Q: What does r2SCAN give for Pb4CdS2Te3 in No. 8?
A: The hole mass (harmonic mean over directions) is 0.254 m_e.

Task: estimate the PBEsol result for Cd2As2O7 in No. 2.
Answer: hole mass (harmonic mean over directions) 1.734 m_e, shear modulus (Hill average) 30.64 GPa, Young's modulus (Hill average) 82.75 GPa, median energy of the optical transitions 8.187 eV and Poisson's ratio (Hill average) 0.350

Task: estimate the PBEsol result for AgAlS2 in No. 156.
Answer: hole mass (harmonic mean over directions) 0.690 m_e

Q: What does HSE06 give for BaPbTeO6 in No. 149 (remark: doubtful)?
A: The hole mass (harmonic mean over directions) is 6.837 m_e.

Task: estimate the vdW-DF-cx result for Mg2AuAlTe4 in No. 121.
Answer: hole mass (harmonic mean over directions) 0.361 m_e, shear modulus (Hill average) 11.98 GPa, Young's modulus (Hill average) 32.87 GPa, elastic constant C11 51.87 GPa and elastic constant C12 39.67 GPa

Q: What does optB88-vdW give for InAlO3 in R3c (-1% biaxial strain in the (0001) plane)?
A: The hole mass (harmonic mean over directions) is 2.309 m_e.

Task: estimate the LDA result for C10H4F3NO2S in No. 14 (at 8 GPa) (remark: doubtful).
Answer: hole mass (harmonic mean over directions) 4.578 m_e

Task: estimate the r2SCAN result for Pb5CdSe3Te3 in No. 156 (ε_biax = -3% in the (11-20) plane).
Answer: hole mass (harmonic mean over directions) 0.219 m_e, energy relative to the unstrained cell 13.78 meV/atom and mean in-plane stress, positive in tension -2.516 GPa